DFT results

Task: estimate the PW91 result for GeTi3O8 in Pmmm.
Answer: orientationally averaged effective hole mass (harmonic average) 2.111 mₑ